Calculated properties

At the r2SCAN+D3(BJ) level, an As dopant on a Si site in silicon dichloride [Pnma] (1 out of 8) shows an a-axis length of 6.326 Å, a b-axis lattice constant of 4.159 Å, a c-axis lattice parameter of 12.68 Å, an average bond length at the dopant site (2 nearest neighbors) of 2.156 Å and a volumetric strain based on volume per atom of 1.093 %. According to HSE, Si substituting for As (site 6 of 6) in GaAlBAs3 [Pm] (1 in 24) has a substitution energy of 1.21 eV. At the GGA-PBEsol level, an Ir dopant on an Ag site in silver(I) carbonate [P2₁/m] (1 out of 12) shows a substitution energy of 2.50 eV. According to HSE, a neutral Cs vacancy in ordered Cs₀.₅K₀.₅MgSb [P4mm] (calculated in a cell of 24 atoms) has a theoretical max. energy gap near EF of 1.686 eV and a theoretical energy separation between the highest filled and lowest empty states of 0.000 eV. At the LDA level, AgSn [I4/m] (remark: doubtful: it includes the strain energy of another functional's geometry) shows a ΔEf of 0.07 eV/atom. At the HSE level, a (001) surface slab of Y₅GeTe₄ (about 9 Å thick, with lanthanum in place of the outermost yttrium) shows an electronic density of states near the Fermi level (within about 0.2 eV) of 0.367 states/eV per atom. According to HSE, lead(IV) sulfide [Pnnm] has a theoretical VBM–CBM gap of 1.18 eV. At the r2SCAN+SOC level, the (100) surface plane of Sc₃CAs [Cmcm] (5.3 Å slab) shows an electronic density of states near the Fermi level (within about 0.2 eV) of 0.649 states/eV per atom. According to r2SCAN+D3(BJ), neutral interstitial Li in lithium palladium bromide (Li₂PdBr₆) [P3̄1m] (calculated in a cell of 27 atoms) has a maximum host-atom displacement of 0.130 Å. According to GGA-PBEsol, the (100) surface plane of V-W-Cr compound V₅W₂Cr [I4/mmm] (8.5 Å slab) has an electronic density of states near the Fermi level (within about 0.2 eV) of 1.142 states/eV per atom. According to GGA-PBEsol, the (100) surface plane of lanthanum palladium manganese germanide (LaPdMnGe₂) [I4̄m2] (4.2 Å slab) has a ⟨dNN⟩ of 2.554 Å, a slab thickness between the outermost nuclei of 3.223 Å and a shortest interatomic distance of 2.456 Å. According to HSE, an Al dopant on a Cr site in barium chromium sulfide (BaCrS₂) [P4/nmm] (1 out of 8) has a theoretical max. energy gap near EF of 0.652 eV, a theoretical energy separation between the highest filled and lowest empty states of 0.000 eV, a net μ_spin per cell of 3 μB and a largest on-site spin moment of 3.768 μB.